Simulation summary

1. Zr3Al (Pm-3m): r2SCAN+rVV10 net magnetic moment 0.00 μB/atom
2. TaSe$_{4}$ (C2/c, No. 15): r2SCAN+rVV10 bulk modulus 33 GPa
3. Nb$_{3}$CrS$_{6}$(0001) slab (P6$_{3}$22, No. 182): RPBE adsorption energy of N by RPBE 0.23 eV
4. tetragonal BaTiO3 (P4mm): HSE net magnetic moment 0.00 μB/atom
5. Zn7Au(O2)8 (P-1): r²SCAN net magnetic moment 0.00 μB/atom
6. RbLiCdO2 (C2/m): HSE calculated band gap 2.86 eV
7. ordered Hf$_{0.8}$Zr$_{0.2}$N (R$\bar{3}$m, No. 166): r²SCAN formation energy -1.79 eV/atom
8. RhCo$_{4}$(310) slab (I4/m, No. 87): r²SCAN surface energy 2.34 J/m2
9. TiMg$_{4}$N$_{4}$(101) slab (P$\bar{1}$, No. 2): r²SCAN surface energy 1.68 J/m2
10. Zn4InGaO7 (P63/mmc): r²SCAN formation energy -1.77 eV/atom
11. HgCu$_{2}$SiTe$_{3}$Se(010) slab (Cm, No. 8): the study of adsorption in HSE06+D4 (starting from r2SCAN+rVV10's structures) adsorption energy of O by HSE06+D4 0.58 eV, adsorption energy of S by HSE06+D4 -0.15 eV, adsorption energy of O less that of S by HSE06+D4 0.729 eV
12. Zr3C (R-3m), (10-14) surface: r²SCAN surface energy 1.70 J/m2
13. ordered Hg$_{0.5}$Cd$_{0.5}$O (C2/m, No. 12), neutral oxygen vacancy (V$_{\mathrm{O}}$), oxygen chemical potential at its upper limit: r²SCAN formation energy 1.82 eV
14. Tc$_{2}$WTi (Fm$\bar{3}$m, No. 225): MS2 net magnetic moment 0.00 μB/atom
15. SnMgPr(101) slab (Pnma, No. 62), slab: large: the study of adsorption in BEEF-vdW (on RPBE's structures) spread of the adsorption energy of H over BEEF-vdW's ensemble 0.12 eV
16. MnCs$_{2}$Cl$_{5}$ (P4/mmm, No. 123): r2SCAN+U+rVV10 net magnetic moment 0.00 μB/atom